Computed values

crystal & space group & system & method & remark & ΔE_f [eV] \\
\hline
Pd7Cu & Fm-3m & neutral Cu vacancy, 32-atom cell, Pd-rich & PET-OMAD-S (machine-learned potential) & - & 1.3 \\
monoclinic ordered InTe0.25S0.75 & No. 6 & neutral Te vacancy, 32-atom cell, chemical potentials of the pure elements & r2SCAN+SOC & - & 1.4 \\
trigonal Au7Ag2 & No. 162 & neutral Ag vacancy, 27-atom cell, Au-rich growth conditions & DFT-r2SCAN & - & 0.5 \\
tetragonal Y2PtGa8 & No. 123 & neutral Ga vacancy (site 3 of 3), 33-atom cell, chemical potentials of the pure elements & DFT-PBEsol & doubtful & 0.8 \\
tetragonal ordered Ta0.5Nb0.5O2 & No. 80 & neutral O vacancy (site 4 of 4), 24-atom cell, chemical potentials of the pure elements & DFT-PBEsol & - & 6.0 \\
tetragonal Mn4RhCo3 & No. 139 & neutral Co vacancy (site 1 of 2), 32-atom cell, chemical potentials of the pure elements & DFT (LDA) & - & 2.1 \\
cubic MgYPt2 & No. 225 & neutral Y antisite on the Pt site, 32-atom cell, chemical potentials of the pure elements & DFT-r2SCAN & doubtful & 2.3 \\
cubic CaLu2O4 & No. 227 & neutral Ca antisite on the Lu site, 28-atom cell, chemical potentials of the pure elements & DFT-HSE06 & doubtful: it includes the strain energy of another functional's geometry & 5.1 \\
trigonal ordered Cd0.75Zn0.25S0.75Te0.25 & No. 156 & neutral Zn antisite on the Te site, 32-atom cell, chemical potentials of the pure elements & DFT-HSE06 & - & 2.6 \\
rhombohedral Y8C3Se4O & No. 166 & neutral Se vacancy (site 2 of 2), 32-atom cell, chemical potentials of the pure elements & DFT-r2SCAN & - & 4.5 \\
rhombohedral ScIn2CrS6 & No. 146 & neutral Cr antisite on the Sc site, 40-atom cell, chemical potentials of the pure elements & MS-PBEl & doubtful: it includes the strain energy of another functional's geometry & 3.0 \\
trigonal RbLiPdF6 & No. 149 & neutral F vacancy, 27-atom cell, chemical potentials of the pure elements & DFT-PBEsol & - & 2.7 \\